{"compound": "H-free amorphous silicon oxycarbide (9% C) with one extra In atom", "system": "mean over cells' lowest sites", "method": "HSE06 on r2SCAN geometries", "remark": "not checked against measurements; the glass is a bond-switching model; a charge between them is left out, as it didn't stay on the guest", "(3+/+) defect level above the top of the valence band [eV]": 0.27}
{"compound": "Zr-substitutional W in freestanding ML 1T-ZrS2", "method": "dielectric-dependent range-separated hybrid r2SCAN", "remark": "such values missed their lab check", "(2+/+) defect level above the top of the valence band [eV]": 0.88, "(2+/+) defect level below the bottom of the conduction band [eV]": 1.98, "ε(+2/+1) − E_vac [eV]": -6.63, "(+/0) defect level above the top of the valence band [eV]": 1.31, "(+/0) defect level below the bottom of the conduction band [eV]": 1.54, "ε(+1/0) − E_vac [eV]": -6.19}
{"compound": "beta-silicon nitride", "system": "Ag_Si, in its lowest form at each charge", "method": "DD-r2SCAN", "remark": "not checked against measurements", "(2-/3-) defect level above the top of the valence band [eV]": 3.78, "rate of change with pressure of ET − EV for the (-2/-3) level [meV/GPa]": 13, "d(EC − ET)/dp, -2/-3 level [meV/GPa]": 1}
{"compound": "diamond cubic Si", "space_group": "Fd-3m", "system": "In on Si's site next to a vacancy of Si, net spin 0 μB at charge +1 and 1 μB at charge 0", "method": "DD-r2SCAN", "remark": "it has rearranged away from the named sites", "(+/0) defect level above the top of the valence band [eV]": 0.34, "(+/0) defect level below the bottom of the conduction band [eV]": 0.80}
{"compound": "2H-molybdenum disulfide", "system": "F_S", "method": "G₀W₀@r2SCAN + r2SCAN+rVV10 relaxation energies", "remark": "a charge may not be stable; a doubtful quasiparticle; not converged with the cell's size; not checked against measurements", "(0/-) defect level above the top of the valence band [eV]": 1.30}
{"compound": "AlN (aluminum nitride)", "system": "(C_N–Ti_Al) defect complex, in its lowest form at each charge", "method": "DD-r2SCAN", "remark": "its two charges lie on unlike sites or axes; not checked against measurements", "(0/-) defect level above the top of the valence band [eV]": 5.16, "rate of change with pressure of ET − EV for the (0/-1) level [meV/GPa]": 19, "d(EC − ET)/dp, 0/-1 level [meV/GPa]": 24}
{"compound": "monoclinic zirconia", "system": "Ir_Zr, in its lowest form at each charge", "method": "hybrid DFT (HSE06)", "remark": "the spin is unsure; not checked against measurements", "(+/0) defect level above the top of the valence band [eV]": 1.73, "rate of change with pressure of ET − EV for the (+1/0) level [meV/GPa]": -5, "d(EC − ET)/dp, +1/0 level [meV/GPa]": 1}
{"compound": "4H-silicon carbide", "space_group": "P63mc, hexagonal", "system": "Cu_Si, on the hexagonal site of Si, net spin 3 μB at charge 0 and 2 μB at charge -1", "method": "hybrid DFT (HSE06)", "(0/-) defect level above the top of the valence band [eV]": 1.24, "(0/-) defect level below the bottom of the conduction band [eV]": 1.90}
{"compound": "monoclinic hafnium oxide", "system": "As_Hf, in its lowest form at each charge", "method": "hybrid DFT (HSE06)", "remark": "not checked against measurements", "(+/-) defect level above the top of the valence band [eV]": 2.33, "rate of change with pressure of ET − EV for the (+1/-1) level [meV/GPa]": 32, "d(EC − ET)/dp, +1/-1 level [meV/GPa]": -32}
{"compound": "α-germanium telluride", "system": "N_i", "method": "DD-RSH-CAM + a hydrogenic model with r2SCAN's band mass", "remark": "a lower state may be missing; spin-orbit coupling matters here, and is left out; this method missed its lab check", "(0/-) defect level above the top of the valence band [eV]": 0.00, "(0/-) defect level below the bottom of the conduction band [eV]": 0.55}
{"compound": "beta-Ga2O3", "space_group": "C2/m", "system": "Ge on Ga's site next to interstitial H, in its lowest form at each charge", "method": "DD-r2SCAN", "remark": "the pair may not be bound; not checked against measurements", "(2+/0) defect level above the top of the valence band [eV]": 4.51, "rate of change with pressure of ET − EV for the (+2/0) level [meV/GPa]": 5, "d(EC − ET)/dp, +2/0 level [meV/GPa]": 40}
{"compound": "alpha-SnO", "space_group": "P4/nmm", "system": "interstitial Ti", "method": "DD-RSH-CAM", "remark": "an unsure finite-size correction; a lower state may be missing; less sure for a partly filled d or f shell; the host's gap may be too wide; this method missed its lab check", "(2+/+) defect level above the top of the valence band [eV]": 0.33, "(2+/+) defect level below the bottom of the conduction band [eV]": 0.17}